Computed values

bilayer of a-HfO2 on top of a-InGa3Zn2O8, In atom (bonded to 5 O at 2.06 to 2.22 Å; 2.2 Å from the defect's centre; 1.0 Å into the amorphous InGa3Zn2O8 from the interface) at an O vacancy (charge +2; 2.5 Å into the amorphous InGa3Zn2O8 from the interface) in a stack by HSE06 (remark: one small model of the interface; includes a wider rearrangement of the stack) => intrinsic-atomic-orbital (IAO) charge of In (ground state) 1.19 e
amorphous Al2O3 on amorphous InGaZnO4, In atom (bonded to 5 O at 2.10 to 2.21 Å; 6.6 Å into the amorphous InGaZnO4 from the interface) in a stack by HSE06 (remark: one small model of the interface) => intrinsic-atomic-orbital (IAO) charge of In (ground state) 1.21 e
amorphous SiO2 on amorphous InGaZnO4 (model 2), In atom (bonded to 4 O at 2.12 to 2.36 Å and 1 Si at 2.65 Å; 1.9 Å from the defect's centre; 1.1 Å into the amorphous InGaZnO4 from the interface) at an O vacancy (charge 0; 0.4 Å into the amorphous SiO2 from the interface) in a stack by HSE06 (remark: one small model of the interface; includes a wider rearrangement of the stack) => intrinsic-atomic-orbital (IAO) charge of In (ground state) 0.84 e
amorphous Al2O3 on amorphous In3GaZn2O8, In atom (bonded to 4 O at 2.03 to 2.12 Å; 3.5 Å from the defect's centre; 4.9 Å into the amorphous In3GaZn2O8 from the interface) at an O vacancy with added 2 H (charge +2; 2.0 Å into the amorphous In3GaZn2O8 from the interface) in a stack by HSE06 (remark: one small model of the interface; includes a wider rearrangement of the stack; the passivant doesn't stay bonded at the defect) => intrinsic-atomic-orbital (IAO) charge of In (ground state) 1.08 e
bilayer of a-HfO2 on top of a-InGaZnO4, In atom (bonded to 6 O at 2.05 to 2.38 Å; 5.5 Å into the amorphous InGaZnO4 from the interface) in a stack by HSE06 (remark: one small model of the interface) => intrinsic-atomic-orbital (IAO) charge of In (ground state) 1.21 e
bilayer of a-HfO2 on top of a-In3GaZn2O8, In atom (bonded to 6 O at 2.12 to 2.27 Å; 6.6 Å into the amorphous In3GaZn2O8 from the interface) in a stack by HSE06 (remark: one small model of the interface) => intrinsic-atomic-orbital (IAO) charge of In (ground state) 1.24 e